First-principles data

rhombohedral LiSn2As2 (space group R-3m, rhombohedral)
functional: PBEsol
enthalpy of formation: -0.3 eV per atom

MoSSe, sheet, biaxially strained in plane by +6%
functional: PBEsol
calculated lowest direct band-gap energy E_dir: 1.122 eV

Li3AlGa2S6, sheet
functional: HSE06
calculated lowest direct band-gap energy E_dir: 3.907 eV

monoclinic ordered NiSi0.25Ge0.75 (space group Pm, monoclinic), biaxial ε∥ = -2%, (001) plane
functional: PBE
V/N: 13 A^3/atom

rhombohedral Li2TiMoO6 (space group R-3, rhombohedral)
functional: LDA
V/N: 10 A^3/atom

β-brass (CuZn) (space group Pm-3m, cubic), -3.6% biaxial (110) strain at constant perpendicular cell length
functional: vdW-DF-cx
D(E) averaged from about 0.2 eV below to about 0.2 eV above EF: 0.228 states/eV per atom
⟨vF⟩: 13.35 10⁵ m/s
ΔE vs. the undeformed cell: 40.89 meV per atom
mean in-plane stress σ∥ (positive = tensile): -16.04 GPa

monoclinic ordered Sn0.5Si0.5O2 (space group P21, monoclinic), at p = 6 GPa
functional: PBE
direction-averaged hole mass mh (harmonic mean): 2.034 m_0

trigonal WVSeTe3 (space group P3m1, trigonal)
functional: LDA
remark: doubtful: it includes the strain energy of another functional's geometry
enthalpy of formation: -0.3 eV per atom

hexagonal WSbI (space group P-6m2, hexagonal), at p = 3 GPa
functional: LDA
D(E) averaged from about 0.2 eV below to about 0.2 eV above EF: 0.881 states/eV per atom

PbSi5C6 (space group P31m)
functional: r2SCAN
softest optical mode frequency at q = 0 (negative if unstable): 163.9 cm^-1

WMoS2Se2 (space group P3m1), -1% biaxial strain in the (0001) plane
functional: GLLB-SC
electron effective mass: 0.50 m_0

zinc-blende cadmium telluride, biaxial ε∥ = -1.2%, (001) plane
functional: PBE+D3(BJ)
ΔE vs. the undeformed cell: 1.232 meV per atom
mean in-plane stress σ∥ (positive = tensile): -0.471 GPa